Within rev-vdW-DF2, the band of the bend of OH bonded to two Hf (the lower in wavenumber of 2 such; one mode per cell) at the reacting site before the step O-H* + SiMe3Cl → O-SiMe3* + HCl on hydroxylated monoclinic HfO2(-111), with 2.3 terminal OH and 2.3 bridging OH per nm² (1.3 nm² cell) (remark: not checked against measurements) is found to have an infrared intensity (per cell, field normal to the surface) of 29 km/mol.
Within r²SCAN+rVV10, the band of the antisymmetric N-H stretch of hydrogen-bonded NH2 bonded to Si (the higher in wavenumber of 2 such; one mode per cell) at the reacting site after the step N-MoF5* + N2H4 → N-MoF4(NHNH2)* + HF (earlier: MoF6 binds at N-H and loses F as HF; one surface proton had also moved) on β-Si3N4(0001) surface terminated with 6.0 NH2 and 6.0 NH per nm² (computational cell 1.5 nm² in area) (remark: not checked against measurements; the product may have lower forms) is found to have an infrared intensity (per cell, field normal to the surface) of 4.6 km/mol.
The band of the bend of SiH bonded to three Si (4 modes per cell) at the reacting site after the step SiH2Cl2(g) → SiH2Cl* + Cl* (at two bonded surface atoms (bare Ge and bare Ge)) on Si(110) with adsorbed H covering the rest of the surface (computational cell 1.3 nm² in area) was studied in r²SCAN+rVV10 (remark: not checked against measurements; this method's intensities are noisy on Si and Ge, and weak ones by twofold or more; the product may have lower forms), where its infrared intensity (per cell, field normal to the surface) equals 2.0 km/mol.
Within DFT-PBEsol, the band of the antisymmetric deformation of CH3 bonded to Si (6 modes per cell) at the reacting site after the step Si-H* + SiMe3(NMe2) → Si-SiMe3* + HNMe2 on H-passivated 4H-SiC(0001) with one H per top-layer Si atom (computational cell 1.0 nm² in area) (remark: not checked against measurements; the product may have lower forms) is found to have an infrared intensity (per cell, field normal to the surface) of 5.0 km/mol.
Within rev-vdW-DF2, the band of the C-C stretch of CH bonded to two C and Hf (mixed with the rock of CH3 bonded to N; skeletal bend at Hf bonded to five C, two N and O; the lower in wavenumber of 2 such; one mode per cell) at the reacting site before the step O-Hf(C5H5)(NMe2)2* → O-HfH(C5H5)(NMe2)* + MeN=CH2 (earlier: HfCp(NMe2)3 binds at O-H and loses NMe2 as HNMe2) on α-cristobalite SiO2(101) surface with 4.9 single silanol groups per nm² (computational cell 1.6 nm² in area) (remark: not checked against measurements) is found to have an infrared intensity (per cell, field normal to the surface) of 0.6 km/mol.
Within rev-vdW-DF2, the band of the antisymmetric Mo-F stretch of F bonded to Mo and Ru (one mode per cell) at the reacting site after the step MoF6 → MoF5* + F* on pristine Ru(0001) slab (computational cell 1.0 nm² in area) (remark: not checked against measurements; the product may have lower forms) is found to have an infrared intensity (per cell, field normal to the surface) of 0.0 km/mol.
Within r²SCAN+rVV10, the band of the bend of NH bonded to C and two Cu (the highest in wavenumber of 4 such; one mode per cell) at the reacting site after the step aniline → NHPh* + H* (aniline dissociates at a bond to H) on bare Cu(111) (0.9 nm² cell) (remark: not checked against measurements; the product may have lower forms) is found to have an infrared intensity (per cell, field normal to the surface) of 3.9 km/mol.
Within rev-vdW-DF2, the band of the Ge-Cl stretch of Cl bonded to Ge (mixed with the motion of the slab's own bonds; 9 modes per cell) on Ge(111) with 100% of its topmost atoms present as Ge–Cl (one Cl each) (computational cell 1.2 nm² in area) (remark: not checked against measurements) is found to have an infrared intensity (per cell, field normal to the surface) of 45 km/mol.